First-principles data

At the r2SCAN+rVV10 level, 2D GeS (monolayer, SnS prototype) (with +4% strain applied along zigzag at constant armchair lattice parameter, initialized polar and then relaxed) (remark: not checked against measurements) shows an armchair-direction cell parameter of 4.596 angstrom, a lattice parameter (zigzag) of 3.676 angstrom, a thickness measured from the bottom atomic plane to the top atomic plane of 2.58 angstrom, a ferroelectric displacement of the metal atoms in the armchair direction of 0.707 angstrom, an in-plane P_2D of 509 pC/m and an effective charge per metal atom averaged over the polar displacement of 3.8 e. According to r2SCAN+rVV10, an SnS-type monolayer of SnS (at +2% biaxial strain, relaxed from a polar start) (remark: not checked against measurements) has an armchair-direction cell parameter of 4.423 angstrom, a lattice parameter (zigzag) of 4.044 angstrom, a thickness measured from the bottom atomic plane to the top atomic plane of 2.91 angstrom, a ferroelectric displacement of the metal atoms in the armchair direction of 0.489 angstrom, an in-plane P_2D of 356 pC/m and an effective charge per metal atom averaged over the polar displacement of 4.1 e.